Simulation summary

| Crystal | Space group | Case | Theory | Remark | Maximum atom-resolved spin moment [μ_B] |
|---|---|---|---|---|---|
| M-YNbO4 | - | Re(Y), 1-in-8 replacement | hybrid DFT (HSE06) | doubtful: two programs disagree under PBEsol | 1.248 |
| LiScTiRuO6 | P2_1, #4 | - | hybrid DFT (HSE06) | - | 1.565 |
| MgMn2O4 | Fddd, #70 | - | DFT (r2SCAN) | - | 3.410 |
| Ag2CrO2 | P-3m1, #164 | - | HSE12s | - | 2.588 |
| Rh4CoNi4 | I4/mmm, #139 | - | DFT (PBEsol) | - | 0.000 |
| Rb2CrCl4 | I4/mmm | (100) surface, 12.4 Å film | hybrid DFT (HSE06) | - | 3.646 |
| GdTaO4 | P2/c | - | DFT (r2SCAN) | - | 6.752 |
| Cs2HfBrI5 | I4mm, #107 | H(i)^0, cell size N_atoms = 36 | DFT (PBEsol) | - | 0.183 |
| betaII-Li2FeSiO4 | - | - | DFT (PBEsol) | - | 3.278 |
| K2TlFeO4 | I-4, #82 | - | BLYP | not the ground state | 3.831 |
| CdNiF4 | Cmmm, #65 | (100) surface, t_film = 10.4 Å | DFT (PBEsol) | - | 1.673 |
| CsRbMgMnF6 | Pmmm, #47 | - | rSCAN | - | 4.619 |
| CsGdCdSe3 | Cmcm | - | DFT (r2SCAN) | - | 7.014 |
| Sr2LaNbN4 | Pmn2_1, #31 | V(N)^0 (site 1 of 3), cell size N_atoms = 32 | r2SCANh | doubtful: differences from other cells or methods may come from unequal k-meshes, smearings or other settings | 0.041 |
| BaCaFeN2 | C2/m | - | HISS | not the ground state | 2.577 |
| spinel Lu2MnSe4 | - | - | DFT (r2SCAN) | - | 4.486 |
| MnTiO3 | Pnma | (001) surface, 10.2 Å film | DFT (r2SCAN) | not the ground state | 4.511 |
| Rb2VF2Cl4 | C2/m, #12 | (110) surface, t_film = 11.2 Å | LDA+U | - | 1.014 |
| Ta2VO6 | C2/m, #12 | - | DFT (PBEsol) | - | 2.203 |
| Na2H2Ni3P2O10 | P-1 | - | GAM | - | 1.571 |
| CuTa2O6 | P-1 | (100) surface, 10.9 Å film | DFT (PBEsol) | not the ground state | 0.616 |
| CaRuO4 | I4_1, #80 | - | DFT (r2SCAN) | - | 0.906 |
| AcCuTeO6 | P312, #149 | (11-20) surface, t_film = 10.4 Å | r2SCAN+D3(BJ) | - | 1.017 |
| KCrO2 | P6_3/mmc, #194 | (11-20) surface, t_film = 6.1 Å | DFT (r2SCAN) | not the ground state | 2.576 |
| Sr3VN3 | Cmcm, #63 | v(N)^0 (site 1 of 2), cell size N_atoms = 28 | DFT (PBEsol) | doubtful: differences from other cells or methods may come from unequal k-meshes, smearings or other settings | 0.573 |
| Ir4CoAl5 | P4/mmm, #123 | (110) surface, t_film = 8.4 Å | DFT (PBEsol) | doubtful | 0.186 |
| MgCd3Se4 | P3m1, #156 | V(Cd)^0 (site 2 of 3), cell size N_atoms = 32 | mBEEF | - | 0.337 |
| Al2VO5 | Cmcm | (001) surface, 9.6 Å film | DFT (r2SCAN) | - | 0.784 |
| CaCrP2O7 | P-1, #2 | - | DFT (LDA) | not the ground state | 3.978 |
| Ta6CoC3S6 | C2/m, #12 | - | HSE12 | - | 1.910 |
| SrFeO6I | P312 | (11-20) surface, 5.2 Å film | DFT (PBEsol) | not the ground state; doubtful: two programs disagree under PBEsol | 0.638 |
| CsKOs2F12 | R-3m, #166 | - | DFT (LDA) | - | 1.928 |